{"formula": "palladium trifluoride", "sg": "P321", "case": "(10-10) face, 6.3 Å film", "xc": "HSE", "electron affinity [eV]": 8.28}